Simulation summary

compound & system & theory & remark & result \\
\hline
substitutional Ge on the W site in amorphous W$_{36}$Si$_{14}$N$_{50}$ & averaged over the different sites & r²SCAN & not checked against measurements; a learned potential made the glass; the glass settled further at some sites & E$_{sub}$ with μ_Ge and μ_W set to the bulk elements 1.05 eV \\
Br substituted for one Si atom 5.1 Å below the Si-terminated C49-TiSi$_{2}$(021) surface & a shortest, c intermediate, b longest axis & RPBE on rescaled rev-vdW-DF2 geometries & the same calculation in rev-vdW-DF2 missed its lab check on pure metals; the real surface would probably be partly covered by its own adatoms & Br_Si defect formation energy with chemical potentials fixed by gas-phase HBr minus ½ H$_{2}$ for Br and the elemental solid for Si 3.30 eV \\
Nb-doped Rh(111) (one substitutional dopant, site 4.3 Å below the surface) & - & rev-vdW-DF2 & this method missed its lab check on pure metals & E$_{sub}$ (Nb replacing Rh, solid Nb and Rh as references) -1.86 eV \\
Br substituting for one Si atom at a depth of 1.9 Å in Co/Si-terminated CoSi$_{2}$(110) & - & RPBE on rescaled rev-vdW-DF2 geometries & the same calculation in rev-vdW-DF2 missed its lab check on pure metals; metastable, as the impurity lies over 1 eV lower away from the site & Br_Si defect formation energy with chemical potentials fixed by gas-phase HBr minus ½ H$_{2}$ for Br and the elemental solid for Si 3.95 eV; seg. energy (ref. like site at depth 3.8 Å, negative favors this site) 0.20 eV \\
single Nb-for-Al substitution 4.2 Å under the mixed Al–Ru termination of RuAl(110) & - & RPBE on rescaled rev-vdW-DF2 geometries & the same calculation in rev-vdW-DF2 missed its lab check on pure metals & E$_{sub}$ (Nb replacing Al, solid Nb and Al as references) -0.18 eV \\
hafnium replacing one host atom in the outermost plane of the molybdenum (100) surface & - & r2SCAN+rVV10 on rescaled rev-vdW-DF2 geometries & the same calculation in rev-vdW-DF2 missed its lab check on pure metals & E$_{sub}$ (Hf replacing Mo, solid Hf and Mo as references) -1.17 eV; seg. energy (ref. like site at depth 4.6 Å, negative favors this site) -1.12 eV \\
Hf in place of one Si atom 5.4 Å below the Sc-terminated ScSi(010) surface & axes c < a < b & BEEF-vdW on rescaled rev-vdW-DF2 geometries & the same calculation in rev-vdW-DF2 missed its lab check on pure metals; run without spin, though it may be magnetic & E$_{sub}$ (Hf replacing Si, solid Hf and Si as references) 3.74 eV \\
H in place of one Mo atom 0.1 Å below the Mo/Si-terminated tetragonal MoSi2(110) surface & H sits at the side of the vacancy, whose formation is included & RPBE on rescaled rev-vdW-DF2 geometries & the same calculation in rev-vdW-DF2 missed its lab check on pure metals & substitution energy of H for Mo, H from gaseous ½ H$_{2}$, Mo returned to solid Mo 1.49 eV; seg. energy (ref. like site at depth 4.6 Å, negative favors this site) -2.77 eV \\